First-principles data

Compound; System; Functional; Remark; log10 of the rate constant from the adsorbed state in s⁻¹ at 250 °C
amorphous SiO2 surface bearing 4.1 OH groups per nm²; "reaction Ru(dmbd)(CO)3 → Ru(dmbd)(CO)2* + CO (Ru(dmbd)(CO)3 = tricarbonyl(2,3-dimethylbutadiene)ruthenium) at a full inhibitor layer of acetic acid (bound by AcOH + OH* → C2H3O2* + H2O; 3.4 per nm²), less one molecule per cell,, 1.45 nm² supercell, gas pressure 10 Pa"; transition-state theory on optB88-vdW//r2SCAN+rVV10; "not checked against measurements; one patch of a glass that a learned potential made; the slab has a lower form; with estimated vibrations"; -3.2